Calculated properties

Crystal, Symmetry, System, Functional, Result
MoSi2-type Au2Al, "I4/mmm, tetragonal", "Zn on the Al site (Zn_Al), on 1 of 16 sublattice sites", PBEsol, DOS near E_F (about ±0.4 eV) 0.260 states/eV per atom
SnSi3C2Ge2, Fmm2, -, SG4, DOS near E_F (about ±0.4 eV) 0.255 states/eV per atom
Au8Ag3Ga2, "Cmmm, orthorhombic", "neutral Ag vacancy (V_Ag) (12-fold site), 26-atom host supercell", HSE06, DOS near E_F (about ±0.4 eV) 0.271 states/eV per atom
RhPdNiAl, "F-43m, cubic", "Zn on the Ni site (Zn_Ni), on 1 of 8 sublattice sites", TASK, DOS near E_F (about ±0.4 eV) 0.740 states/eV per atom; electron spin polarization in an energy window around E_F -68.91 %; maximum atom-resolved spin moment 0.822 μB
NbVB2, "I4_1md, tetragonal", -, HSE06, DOS near E_F (about ±0.4 eV) 0.246 states/eV per atom; ΔH_mix relative to VB (I41/amd) and NbB (I41/amd) 53.75 meV per atom
LiTi3O6, "R3, rhombohedral", "neutral antisite Ti on the Li sublattice (Ti_Li), 40-atom host supercell", r2SCAN, DOS near E_F (about ±0.4 eV) 0.413 states/eV per atom; electron spin polarization in an energy window around E_F 8.29 %; total spin magnetic moment of the cell 1.125 μB; maximum atom-resolved spin moment 0.375 μB
NbPt3, I4/mmm, "neutral Nb vacancy, 36-atom cell", PBEsol, DOS near E_F (about ±0.4 eV) 0.654 states/eV per atom
FePd2Au, "P4/mmm, tetragonal", "Mn on the Fe site (Mn_Fe), on 1 of 8 sublattice sites", r2SCAN, DOS near E_F (about ±0.4 eV) 0.576 states/eV per atom; electron spin polarization in an energy window around E_F -55.01 %; total spin magnetic moment of the cell 31.23 μB; maximum atom-resolved spin moment 3.991 μB
Heusler HfNi2Al, Fm-3m, "Zr substituting for Hf, 1 in 8", MS0, DOS near E_F (about ±0.4 eV) 0.659 states/eV per atom
La3Rh7Au2, "C2/m, monoclinic", "neutral Rh vacancy (V_Rh) (7-fold site), 36-atom host supercell", HSE06, DOS near E_F (about ±0.4 eV) 0.470 states/eV per atom
HfTiZr2O2, "Pm, monoclinic", -, HSE06, DOS near E_F (about ±0.4 eV) 0.246 states/eV per atom; Hill shear modulus 113.3 GPa; modulus of elasticity (Hill average) 282.0 GPa; ΔH_mix relative to HfZrO (P3m1) and TiZrO (P3m1) 8.762 meV per atom; ν_H 0.244; longitudinal wave speed c_L in a polycrystal 6.369 km s⁻¹
Sc4P3Te, "P6_3/mmc, hexagonal", "neutral Te self-interstitial (Te_i), 48-atom host supercell", AM05, DOS near E_F (about ±0.4 eV) 0.305 states/eV per atom